Calculated properties

## CdSeO3 [Pnma]
r2SCAN results
remark: without LO-TO splitting
highest-frequency Γ mode without LO–TO splitting: 790 cm⁻¹